{"compound": "sapphire (alumina)", "system": "Ga-Hf pair (GaAl–HfAl), charge 0, spin 1/2, about C3 symmetry, nucleus: O with 4 Al at 1.86 to 1.99 Å, 4.95 Å from the atom with the most spin, mean of 3 alike", "method": "DD-PBE0 on HSE06 geometries", "remark": "this charge is never the stable one", "isotropic hyperfine interaction with the oxygen-17 nucleus [MHz]": -3.37, "axial component of the ¹⁷O hyperfine tensor, (A∥ − A_iso)/2 [MHz]": -0.64, "¹⁷O NQCC [MHz]": 3.12, "spin density integrated over the atom's Voronoi cell [electrons]": 0.004}
{"compound": "B1 magnesium oxide", "system": "N-H pair (N_O–H_i), charge +1, spin 1/2, about Cs symmetry, nucleus: O with 6 Mg at 2.05 to 2.12 Å, 2.99 Å from the atom with the most spin, mean of 2 alike", "method": "HSE06", "isotropic hyperfine interaction with the oxygen-17 nucleus [MHz]": -0.19, "axial component of the ¹⁷O hyperfine tensor, (A∥ − A_iso)/2 [MHz]": -2.01, "¹⁷O NQCC [MHz]": -0.26, "EFG asymmetry (Vxx − Vyy)/Vzz": 0.50, "spin density integrated over the atom's Voronoi cell [electrons]": 0.009, "p contribution to the site's PAW-sphere spin magnetisation [electrons]": 0.009}
{"compound": "monoclinic HfO2", "space_group": "P21/c", "system": "Ba on Hf's site next to S on O's site, charge -1, spin 1/2, on the O site with 3 Hf at a mean 2.08 Å, about C1 symmetry, nucleus: O with 4 Hf at 2.14 to 2.29 Å, 2.89 Å from the atom with the most spin", "method": "PBEsol on HSE06 geometries", "remark": "this charge is never the stable one", "isotropic hyperfine interaction with the oxygen-17 nucleus [MHz]": -5.13, "axial component of the ¹⁷O hyperfine tensor, (A∥ − A_iso)/2 [MHz]": -2.27, "¹⁷O NQCC [MHz]": -1.02, "spin density integrated over the atom's Voronoi cell [electrons]": 0.014}
{"compound": "monoclinic ZrO2", "space_group": "P21/c", "system": "Cl on O's site next to La on Zr's site, charge +1, spin 1/2, on the O site with 3 Zr at a mean 2.09 Å, about C1 symmetry, nucleus: O with 3 Zr at 2.22 to 2.32 Å and 1 Cl at 2.35 Å, with the most spin", "method": "HSE06", "remark": "this charge is never the stable one", "isotropic hyperfine interaction with the oxygen-17 nucleus [MHz]": -51.0, "axial component of the ¹⁷O hyperfine tensor, (A∥ − A_iso)/2 [MHz]": -118, "¹⁷O NQCC [MHz]": -12.7, "EFG asymmetry (Vxx − Vyy)/Vzz": 0.19, "spin density integrated over the atom's Voronoi cell [electrons]": 0.762, "PAW-sphere s spin population of the atom [electrons]": 0.012}
{"compound": "α-quartz silica", "system": "Tc substitutional on Si (TcSi), charge -1, spin 2, about C2 symmetry, nucleus: O with 2 Si at 1.60 to 1.62 Å, 3.54 Å from the atom with the most spin, mean of 2 alike", "method": "DD-PBE0 on HSE06 geometries", "isotropic hyperfine interaction with the oxygen-17 nucleus [MHz]": -0.27, "axial component of the ¹⁷O hyperfine tensor, (A∥ − A_iso)/2 [MHz]": -0.23, "¹⁷O NQCC [MHz]": -5.80, "spin density integrated over the atom's Voronoi cell [electrons]": 0.003}
{"compound": "monoclinic gallium oxide", "system": "C-Ca pair (CO–CaGa), charge 0, spin 1/2, on the O site with 3 Ga at a mean 1.91 Å and the Ga site with 6 O at a mean 2.00 Å, about C1 symmetry, nucleus: O with 3 Ga at 1.83 to 1.99 Å, 2.71 Å from the atom with the most spin", "method": "DD-PBE0 on HSE06 geometries", "isotropic hyperfine interaction with the oxygen-17 nucleus [MHz]": -23.4, "axial component of the ¹⁷O hyperfine tensor, (A∥ − A_iso)/2 [MHz]": -4.73, "¹⁷O NQCC [MHz]": 4.74, "spin density integrated over the atom's Voronoi cell [electrons]": 0.029}
{"compound": "HZO (HfZrO4)", "space_group": "Pc", "system": "Pt substitutional on Hf (PtHf), polar orthorhombic phase, Hf and Zr in alternate (001) planes, charge +1, spin 1/2, about C1 symmetry, nucleus: O with 2 Hf at 2.01 to 2.18 Å and 1 Zr at 2.16 Å, 2.76 Å from the atom with the most spin", "method": "r2SCAN on HSE06 geometries", "remark": "in a test radical the isotropic part was over 25% off the all-electron value", "isotropic hyperfine interaction with the oxygen-17 nucleus [MHz]": -3.12, "axial component of the ¹⁷O hyperfine tensor, (A∥ − A_iso)/2 [MHz]": -3.09}
{"compound": "rutile germanium dioxide", "system": "Os substitutional on Ge (OsGe), charge 0, spin 1, about D2h symmetry, nucleus: O with 3 Ge at 1.86 to 1.93 Å, 3.47 Å from the atom with the most spin, mean of 4 alike", "method": "PBEsol on HSE06 geometries", "isotropic hyperfine interaction with the oxygen-17 nucleus [MHz]": -2.26, "axial component of the ¹⁷O hyperfine tensor, (A∥ − A_iso)/2 [MHz]": -0.31, "¹⁷O NQCC [MHz]": 7.78, "spin density integrated over the atom's Voronoi cell [electrons]": 0.003}